[r2SCAN with HSE06 band edges] LuYO2(O2) (space group Cm), lutetium-site vacancy (remark: further charges may be stable): (2−/3−) CTL above the VBM = 2.40 eV, (2−/3−) CTL below the CBM = 3.46 eV